First-principles data

Q: What does SevenNet-0 (machine-learned potential) give for Ca2ScCuO6 (Fm-3m, #225)?
A: The highest zone-centre vibration of the computed cell is 768.8 cm⁻¹.

Task: estimate the r2SCAN result for V4GaSi (P4/mmm, #123).
Answer: reflectance at 589 nm 53.60 %, refractive index at 589 nm 3.995, refractive index at 193 nm 1.741 and extinction coefficient at 193 nm 2.060

Task: estimate the SCAN+rVV10 result for spinel cadmium aluminate.
Answer: volume 10.4 Å³/atom

Task: estimate the PET-OMat-S (machine-learned potential) result for U4Sb4Bi3As (I-42m).
Answer: volume 27.5 Å³/atom

Task: estimate the PBEsol result for Hf6CuTe2 (P-62m, #189).
Answer: density of states within about 0.4 eV of the Fermi level 0.586 states/eV per atom

Task: estimate the PET-MAD-S 1.6 (machine-learned potential) result for the (10-10) surface plane of W3Mo3Al2 (R32, #155) (10.1 Å thick film).
Answer: surface energy 3.14 J/m2

Task: estimate the HSE06 result for Sc5TiAs6 (C2/m, #12).
Answer: density of states within about 0.4 eV of the Fermi level 0.219 states/eV per atom

Task: estimate the LDA result for a neutral magnesium-on-indium antisite in MgIn2 (I4/mmm, #139) (27-atom supercell).
Answer: density of states within about 0.4 eV of the Fermi level 0.424 states/eV per atom

Task: estimate the HSE06 result for NbPd (C2/m, #12) (remark: doubtful: it includes the strain energy of another functional's geometry).
Answer: formation energy -0.32 eV/atom

Q: What does PBEsol give for Cr substituting for Ge in Ni2GeO4 (Fd-3m) (1 in 4) (remark: doubtful)?
A: The net spin moment of the cell is 14 μB and the largest spin moment on one atom is 1.527 μB.

Q: What does r2SCAN give for Bi substituting for S in CsHS (I4/m) (1 in 8)?
A: The substitution energy is 3.26 eV.

Q: What does HSE06 give for a neutral selenium monovacancy (site 4 of 4) in Mg3Cd3S2Se4 (Cm, #8) (36-atom supercell)?
A: The computed widest gap near the Fermi level is 2.373 eV and the computed gap between filled and empty levels is 2.373 eV.

Task: estimate the HSE06 result for substitutional phosphorus on the sulfur site (next to 6 Hf) in HfZrCS (P-6m2, #187) (1 in every 8 substituted).
Answer: density of states within about 0.4 eV of the Fermi level 0.157 states/eV per atom

Q: What does optB88-vdW give for MgAg2SiTe2S2 (C2, #5)?
A: The volume is 26.4 Å³/atom.

Q: What does HSE06 give for the (110) surface plane of Y2RuCo (Fm-3m, #225) (14.1 Å thick film) (remark: doubtful: the cells may be in different spin or electronic states, so their differences needn't come from the stated change)?
A: The work function is 3.35 eV.

Task: estimate the HSE06 result for Ag2CdI4 (I-42m).
Answer: formation energy -0.63 eV/atom

Q: What does optB88-vdW give for the (11-20) surface plane of RbCrSe2 (R-3m, #166) (5.7 Å thick film)?
A: The work function is 3.28 eV.

Task: estimate the r2SCAN result for the (010) surface plane of YAsS (Pnma, #62) (7.5 Å thick film).
Answer: surface energy 0.93 J/m2

Task: estimate the r2SCAN result for the (010) surface of Ti3V2C5 (C2/m) (4.2 Å film).
Answer: mean distance to the nearest neighbour 2.041 Å, distance between the film's outermost nuclei 2.157 Å and shortest distance between two atoms 1.971 Å

Task: estimate the PBEsol result for Fe12Si3Ge (Pm-3m, #221).
Answer: magnetic moment 1.21 μB/atom

Q: What does SOGGA11 give for the neutral oxygen self-interstitial in pinchite (Hg5O4Cl2) (44-atom simulation cell, with respect to the elemental phases) (remark: doubtful: it includes the strain energy of another functional's geometry)?
A: The formation energy is 2.06 eV.

Q: What does MEAM (force field) give for the (10-11) surface of FePt4 (R-3m) (9.4 Å film)?
A: The surface energy is 2.31 J/m2.

Q: What does r2SCAN give for the neutral rubidium self-interstitial in RbNaHgF6 (P312, #149) (27-atom simulation cell, with respect to the elemental phases)?
A: The formation energy is -5.73 eV.

Q: What does MS-B86bl give for a neutral zinc monovacancy (site 3 of 3) in Y2AgZn4Al3 (P-4m2, #115) (30-atom simulation cell, with respect to the elemental phases) (remark: doubtful: it includes the strain energy of another functional's geometry)?
A: The formation energy is 0.85 eV.

Task: estimate the r2SCAN+D3(BJ) result for the (100) surface plane of NaCuF3 (sodium copper trifluoride) (Pnma, #62) (5.6 Å thick film).
Answer: electron affinity 5.40 eV

Q: What does PBEsol give for substitutional copper on the molybdenum site (12-fold site) in Mo3B2 (P4/mbm, #127) (1 in every 18 substituted)?
A: The density of states within about 0.4 eV of the Fermi level is 0.481 states/eV per atom.

Task: estimate the HSE06+D3(BJ) result for Br substituting for S in Pt2SSeTe2 (P-3m1) (1 in 6).
Answer: density of states within about 0.4 eV of the Fermi level 0.277 states/eV per atom

Task: estimate the GAM result for Au2Al (Cmc21, #36) (remark: doubtful: it includes the strain energy of another functional's geometry).
Answer: formation energy -0.04 eV/atom
In experiments on Au2Al (γ), the formation enthalpy is -104.7 kJ/mol, or -0.3617 eV/atom.

Task: estimate the r2SCAN result for BaMnNiP2 (I-4m2, #119).
Answer: volume 18.1 Å³/atom

Q: What does PBEsol give for Pd6AuIn8 (R-3, #148)?
A: The bulk modulus is 112 GPa.

Q: What does r2SCAN+SOC give for the (100) surface plane of LaZn3Si (I4mm, #107) (8.3 Å thick film)?
A: The computed band gap is 0.00 eV.

Q: What does vdW-DF give for the (101) surface plane of Nb2Ru3Al (P4/mmm, #123) (11.7 Å thick film)?
A: The computed band gap is 0.00 eV.